HfZrO4 (Pc), N on O's site next to Sc on Hf's site, polar orthorhombic phase, Hf and Zr in alternate (001) planes, charge +1, spin 1/2, on the O site with 2 Hf and 1 Zr at a mean 2.11 Å, about C1 symmetry, nucleus: Zr with 7 O at 2.04 to 2.44 Å, 3.25 Å from the atom with the most spin by PBEsol on HSE06 geometries → quadrupolar coupling constant of ⁹¹Zr -57.3 MHz, site spin magnetisation (Voronoi-cell integration) 0.011 electrons
monoclinic ZrO$_{2}$ (P2$_{1}$/c, #14), chlorine–niobium complex (Cl$_{O}$–Nb$_{Zr}$), charge -1, spin 1/2, on the O site with 3 Zr at a mean 2.09 Å, about C1 symmetry, nucleus: Zr with 7 O at 2.06 to 2.30 Å, 3.4 Å from the atom with the most spin by PBEsol on HSE06 geometries (remark: not checked against measurements; the sign means little, as η is near 1) → quadrupolar coupling constant of ⁹¹Zr -22.4 MHz